First-principles data

With r²SCAN+rVV10, we obtain for one H2O molecule in amorphous In2O3 (at one cell's lowest site, centred 2.03 Å from the nearest atom of the undisturbed glass, closest contact H to O 1.31 Å, at rest) (remark: a learned potential made the glass; bonds of the glass change; for the intact gas, which may also react with the glass; the energy may include a settling of the glass) a net molecular charge (Bader) of -0.06 e, a maximum intramolecular bond distance of 1.073 angstrom, a maximum atomic displacement of the glass of 0.47 angstrom and an E_strain (glass) of 0.66 eV.

Calculations on the reaction Al(C2H5)(Cp)* → Al(C2H5)* + (Cp)* on Al-terminated NiAl(100) with rev-vdW-DF2 (remark: this method puts whole depositions too far uphill; an adsorbate's ring lies on the surface, and has nearly left its metal) yield a reaction energy with each species adsorbed separately of -1.07 eV.

Calculations on P replacing In near the interface of Al2O3 on In-terminated InP(001) (3.0 Å into the InP from interface 1, the upper cation-terminated (001) face of InP against Al2O3, at a site bonded to 4 P) with DFT-HSE06 (remark: one site in one model) yield an integrated spin density in charge state +2 of 0.00 μ_B, a shortest bond length of the P atom, to P, charge state +2 of 2.144 angstrom and an atomic charge of P in the intrinsic atomic orbital basis, charge state +2 of 0.13 e.

With DFT-PBEsol, we obtain for a-W36Si54C10 (melt-quenched) (remark: a learned potential made the glass) a smallest distance between two carbon atoms of 2.67 angstrom, a separation of the closest C–W pair of 1.94 angstrom, a separation of the closest C–Si pair of 1.83 angstrom, a smallest distance between two tungsten atoms of 2.52 angstrom, a separation of the closest W–Si pair of 2.38 angstrom and a smallest distance between two silicon atoms of 2.28 angstrom.

Calculations on a Zn atom (bonded to 5 O; to 4 O without the defect; 3.87 Å from the defect) at an O vacancy holding two H (charge 0; as two H on metals; the missing O was bonded to 2 Ga and 1 Zn; nearest metals Ga at 1.8 Å, Zn at 2.0 Å, Zn at 3.0 Å, Zn at 3.1 Å and Ga at 3.2 Å) in amorphous Ga-Zn oxide (Ga:Zn = 1:1) with DFT-r2SCAN (remark: not checked against measurements; a learned potential made the glass; includes a lasting rearrangement of the glass; with the core hole its sign may differ) yield a Zn 1s BE shift (initial state only) vs. mean Zn BE of the defect-free film of 0.27 eV and an initial-state Zn 1s core-level shift (CLS) from the same atom's binding energy in the pristine structure of -0.14 eV.

With r²SCAN+rVV10, we obtain for the band of the Si-H stretch of SiH bonded to three Si (the lower in wavenumber of 2 such; one mode per cell) at the reacting site after the step Si-H* + Hf(NEt2)4 → Si-Hf(NEt2)3* + HNEt2 on H-passivated Si(100)-2×1 surface made up of H–Si–Si–H dimers (1.2 nm² cell) (remark: the product may have lower forms) a harm. freq. of 2139 cm^-1, an anharmonicity-corrected wavenumber (Morse model) of 2060 cm^-1 and a harmonic frequency ω of the deuterated analog (D for H) of 1538 cm^-1.

With r²SCAN+rVV10, we obtain for the reaction B-O + HCl → B-Cl + H-O of one molecule with one B-O bond in borosilicate glass with four B to 15 Si (modelled as Si30B8O72) (at one 1.37 Å bond picked as typical, with the attacked B bonded to 3 O, and the leaving O to 1 B and 1 Si at an angle of 131° to the bond, in the product) (remark: the glass is a bond-switching model) a d(B–O) between the attacked and leaving atoms of 2.84 angstrom, a d(B–Cl) between the attacked atom and the Cl from the molecule of 1.81 angstrom, a distance between the attacking molecule's chlorine and the transferring hydrogen of 2.38 angstrom and a distance between the leaving O and the transferred H of 0.97 angstrom.

With DFT-r2SCAN, we obtain for cubic SrTiO3 (Pm-3m) with Sb on 12.5% of the Ti sites (2.1×10²¹ cm⁻³) (periodic array of neutral dopants, at the undoped r2SCAN lattice, no spin-orbit coupling) (remark: not checked against measurements; forms that distort the whole host were lower) a doping-induced valence band edge shift (aligned at the host cores) of -0.201 eV, a retained spectral weight at the valence band maximum (VBM) of 99 %, an antimony character of the valence band edge of 0.0 %, a change in CBM energy due to doping, with the host atom cores as reference of 0.190 eV, a CBM spectral weight of 72 % and an antimony character of the conduction band edge of 0.1 %.

With RPBE ΔSCF on r²SCAN+rVV10 geometries, we obtain for a C atom (in CH3; bonded to 3 H, and to 3 Co of the surface) of the adsorbed product of the step OMe* → O* + CH3* (earlier: OMe is adsorbed alone) on clean (0001) surface of cobalt (coverage 1.19 per nm²) (remark: not checked against measurements; the product may have lower forms) a core-level C 1s binding-energy shift (relative to C bonded to 3 H and O in gaseous MeOH, after adding the adsorbate-free surface's work function) of -3.95 eV.

With DD-PBE0 on HSE06 geometries, we obtain for Ca on Al's site next to Hf on Al's site in wurtzite AlN (space group P63mc) (charge +1, spin 1/2, about C1 symmetry, nucleus: Al with 4 N at 1.85 to 1.94 Å, 1.94 Å from the atom with the most spin) a quadrupole coupling constant CQ(²⁷Al) of 9.68 MHz and an atomic spin population (Voronoi partitioning) of -0.001 electrons.

Calculations on an O atom (neighbours Zn at 2.02 Å (which has 4 O), Zn at 2.02 Å (4 O), In at 2.08 Å (5 O), In at 2.10 Å (5 O); 2.67 Å from the defect) at an O vacancy (charge +2; the missing O was bonded to 4 In; nearest metals In at 2.0 Å, In at 2.3 Å, In at 2.4 Å, In at 2.4 Å and Ga at 3.3 Å) in amorphous phase of In-Ga-Zn-O with 3:1:2 cation stoichiometry (1 eV broadening, energy scale calibrated to ZnO's measured peak) with LAK with a full core hole on r²SCAN geometries (remark: such values missed their lab check; a learned potential made the glass; includes a lasting rearrangement of the glass) yield an O K-edge XANES onset energy at σ = 0.25 Mb of 530.58 eV, an intensity-weighted mean energy of the O K-edge absorption (528–548 eV) of 538.36 eV, a 1st peak energy in O K-XANES (of 5 peaks) of 530.9 eV, a position of the 2nd of 5 oxygen K-edge absorption peaks of 533.8 eV, a hν at O K-edge XAS peak 3 of 5 of 536.1 eV and an O K-edge XAS peak position (4th of 5 peaks) of 537.8 eV.

With HISS, we obtain for a native oxygen interstitial in HfO2 (hafnia) (space group Pca21, no. 29) (net spin 0 μB at charge 0 and 1 μB at charge -1) (remark: one charge is never the lowest (negative U); this method missed its lab check) a (-/0) CTL above the VBM of 3.57 eV and a (-/0) CTL below the CBM of 3.40 eV.